{"formula": "subsurface interstitial O under the Ru(10-10) surface", "case": "the most weakly bound atom of an adsorbed layer of 4.3 O atoms/nm² (3 per cell), with the others left on the surface, most stable site up to 2.15 Å deep", "xc": "rev-vdW-DF2", "vibrational frequency of O in the fixed host (lowest of three modes) [cm⁻¹]": 297, "vibrational frequency of O in the fixed host (middle of three modes) [cm⁻¹]": 380, "vibrational frequency of O in the fixed host (highest of three modes) [cm⁻¹]": 588}